## Hf2ZrVO8 in Pmm2
rSCAN results
remark: doubtful: it includes the strain energy of another functional's geometry
formation enthalpy: -3.46 eV/atom

## InSbSTe₂ in R3m
PET-MAD-S 1.6+D3(BJ) (machine-learned potential) results
formation enthalpy: -0.36 eV/atom